Computed values

With DFT (PBEsol), we obtain for ordered TiSi0.625Ge0.375 (space group Pm) (biaxially strained by +2% in the (001) plane) a longest distance from Si to its first shell of neighbours of 2.971 Å and a strain normal to the (001) plane of -3.824 %.
With DFT (PBE), we obtain for ordered AlAs0.5Sb0.5 (space group R3m) (biaxially strained by +1% in the (11-20) plane) (remark: without LO-TO splitting) a highest zone-center phonon of 339 cm-1.
With DFT (PBEsol), we obtain for ZrTiSi2 (space group Pmc21) (-0.5% uniaxial strain along [001]) a longest distance from Si to its first shell of neighbours of 2.849 Å and a mean transverse strain of 0.138 %.
Calculations on Co2PdNi3 (space group P3m1) with DFT-LDA (remark: doubtful: it includes the strain energy of another functional's geometry) yield a formation energy of 0.1 eV/atom.